| Crystal | Symmetry | Functional | Net moment [μB per atom] |
|---|---|---|---|
| InPd5As | P4/mmm, #123 | r2SCAN | 0.0 |
| Be2MgO3 | Cmc21, #36 | r2SCAN | 0.0 |
| CsCaBi | P4/nmm | r2SCAN | 0.0 |
| NiRb2S2 | Immm, #71 | r2SCAN | 0.0 |
| SnP2Se3S3 | R3, #146 | rev-vdW-DF2 | 0.0 |
| Hf3SiC2 | P63/mmc, #194 | r2SCAN | 0.0 |
| PdCoCsF5 | Imma, #74 | r²SCAN+rVV10 | 0.4 |
| NbScRa2O6 | Amm2, #38 | r2SCAN | 0.0 |